When a ruthenium substitutional on aluminum in AlN (aluminum nitride) (charge -2, spin 3/2, about C3v symmetry, nucleus: Al with 4 N at 1.82 to 1.91 Å, 3.27 Å from the atom with the most spin, mean of 3 alike) is calculated with HSE06 (remark: the isotropic part lacks core polarization), the isotropic component of the aluminum-27 hyperfine interaction is 2.30 MHz and the ²⁷Al anisotropic hyperfine constant b (A∥ = a + 2b) is 0.42 MHz.